Simulation summary

Calculations on monoclinic GaAl5AsP5 in Cm, No. 8 with LDA (remark: doubtful: it includes the strain energy of another functional's geometry) yield a ΔH_mix relative to GaAl5As6 (C2/m) and GaAl5P6 (C2/m) of 5.631 meV/atom.